Calculated properties

When SnVTe4 (P-6m2) is calculated with PBEsol+SOC, the total magnetic moment per atom is 0.16 μB per atom. When Sr2Fe2OS2Cl2 (I4/mmm) (-2% uniaxial strain along [001]) is calculated with PBEsol, the total magnetic moment per atom is 0.88 μB per atom. When MnPdCuGe2 (I-4m2) is calculated with LAK, the total magnetic moment per atom is 0.76 μB per atom. We ran PBEsol on CsK2CeCl6 (R3) and found that its total magnetic moment per atom is 0.10 μB per atom. When CuBi2CrO6 (C2/m) is calculated with PBEsol, the total magnetic moment per atom is 0.10 μB per atom. We ran TM on rutile molybdenum(IV) oxide (+3.6% shear strain between [110] and [001]) and found that its total magnetic moment per atom is 0.67 μB per atom. We ran optB88-vdW on Na2TiCrS4 (P2/m) and found that its total magnetic moment per atom is 0.50 μB per atom. When Ba3Eu3Ca2Mg4 (I4/mmm) is calculated with PBEsol (remark: not the ground state), the total magnetic moment per atom is 1.85 μB per atom. When Mn3Pb (Fm-3m) is calculated with r2SCAN+rVV10 (remark: not the ground state), the total magnetic moment per atom is 2.91 μB per atom. We ran rVV10 on WRe3S6Te2 (P3m1) and found that its total magnetic moment per atom is 0.06 μB per atom. We ran PBEsol on ordered MnAl0.75In0.25 (I4/mmm) and found that its total magnetic moment per atom is 1.19 μB per atom. We ran LDA+U on NiWO4 (nickel tungsten oxide) (P2/c) (+1.5% biaxial strain in the (010) plane) (remark: not the ground state) and found that its total magnetic moment per atom is 0.33 μB per atom.